Simulation summary

compound	symmetry	system	functional	remark	result
ScV₂Ga₄	I4/mmm	-	HSE12	-	N(E) within ~0.4 eV of E_F 0.314 states/eV per atom
Sc₄MnCu₃	Pmmm	-	r2SCAN	-	N(E) within ~0.4 eV of E_F 0.832 states/eV per atom; spin polarization near the Fermi level -17.79 %; maximum local spin moment 3.826 Bohr magnetons
A15 W	-	substitutional Hf (12-fold site), 1 out of 32	mBEEF	-	N(E) within ~0.4 eV of E_F 0.466 states/eV per atom
V2NiAu	P4/mmm	neutral Ni vacancy, 32-atom cell	LDA	-	N(E) within ~0.4 eV of E_F 1.104 states/eV per atom
Ba2CuGa7	Cmm2	Si substituting for Ga (site 1 of 5), 1 in 21	r2SCAN+SOC	doubtful	N(E) within ~0.4 eV of E_F 0.317 states/eV per atom
Ba₈RhPt₃	R3̄m	neutral O at an interstitial site, supercell size: 24 atoms	r2SCAN	-	N(E) within ~0.4 eV of E_F 0.573 states/eV per atom
Nb₂Cr₃Al	R3̄m	neutral Nb antisite on the Cr site, supercell size: 24 atoms	r2SCAN-L	-	N(E) within ~0.4 eV of E_F 0.656 states/eV per atom
RuIr₆Ga	P4/mmm	Ge atom occupying a Ga lattice site, 1 out of 4	HSE12s	-	N(E) within ~0.4 eV of E_F 0.427 states/eV per atom
Nb2CrMn	Fm-3m	-	PBEsol	-	N(E) within ~0.4 eV of E_F 0.765 states/eV per atom
W5Mo	P4/mmm	V substituting for W (site 3 of 3), 1 in 20	r2SCAN+SOC	-	N(E) within ~0.4 eV of E_F 0.420 states/eV per atom
MgRuSi₄	Fmmm	neutral Mg monovacancy, supercell size: 24 atoms	PBEsol	doubtful: it relaxed to a cell whose proportions differ from the given one's by over 8%	N(E) within ~0.4 eV of E_F 0.215 states/eV per atom
CaLaY2Ru	P4/mmm	-	PBEsol	-	N(E) within ~0.4 eV of E_F 1.079 states/eV per atom
ScV₃B₈	P6/mmm	neutral vanadium antisite on the Sc site, supercell size: 48 atoms	HSE06	-	N(E) within ~0.4 eV of E_F 0.281 states/eV per atom
ordered Si₁.₅Ge₀.₅C	P2	-	PBEsol	doubtful: the average over energy may be far from the value at the Fermi level itself, and can even change the other way	N(E) within ~0.4 eV of E_F 0.119 states/eV per atom
Au8Ag3In2	Cmmm	-	AM05	-	N(E) within ~0.4 eV of E_F 0.303 states/eV per atom
Pt₂Pd₄GeSi₂	P1	neutral Pd antisite on the Pt site (3-fold site), supercell size: 27 atoms	HSE06	-	N(E) within ~0.4 eV of E_F 0.169 states/eV per atom